compound; symmetry; case; experiment; method; remark; result
MnSbS2Br; C2/m; spins alternating (001) planes; -; PBEsol; -; "maximum site-projected spin moment 4.227 μB; energy referenced to the solution from a ferromagnetic initial guess -60.86 meV per Mn atom"
MoCl3; -; sheet, +2.4% biaxial strain in its plane; -; PBEsol; -; "maximum site-projected spin moment 0.795 μB; energy relative to the unstrained structure 7.860 meV atom⁻¹; mean in-plane stress (σxx + σyy)/2 (negative in compression) 1.551 N/m"
Sr2MnNbO6; I4/mmm; -; -; PBE+U; -; maximum site-projected spin moment 3.780 μB
GdNi3Si2; Imma; -; -; PBE+U; -; maximum site-projected spin moment 6.950 μB
Cd2Mn2SeTe3; Cm; +4.5% biaxial strain in the (001) plane; -; PBEsol; -; "maximum site-projected spin moment 4.182 μB; energy relative to the unstrained structure 17.55 meV atom⁻¹; average in-plane stress (tensile positive) 2.067 GPa"
vanadium trifluoride; R-3c; -; -; WC; -; maximum site-projected spin moment 1.858 μB
CaNd2FeO6; R-3; -; -; PBEsol; -; maximum site-projected spin moment 2.784 μB
Nb3VO8; Cmmm; -3% uniaxial strain along [010], other dimensions held; -; HSE06; "not the ground state; doubtful: the result may have an error that comes from the set-up or the analysis"; maximum site-projected spin moment 1.740 μB
NdGeSi; Imma; -4.5% biaxial strain in the (001) plane, other dimensions held; -; LDA; -; maximum site-projected spin moment 3.218 μB
CuNiGaF6; P321; -; -; r2SCAN; -; maximum site-projected spin moment 1.700 μB
Cs2FeGe2O6; C2221; -; -; r2SCAN; -; maximum site-projected spin moment 3.580 μB
cobaltous oxide; R-3m; -; CoO (rock salt, Fm-3m): ordered moment 3.8 μB (for Co); PBEsol; doubtful; maximum site-projected spin moment 2.300 μB